crystal; symmetry; system; theory; result
YScSb2; Pmmn; -; DFT (PBEsol); Debye temperature from elastic constants 278.1 K
Ca2SrBa3 (1 1 0); P4/mmm, #123; t_film = 13.2 Å; DFT (PBEsol); γ_surf 0.40 J m-2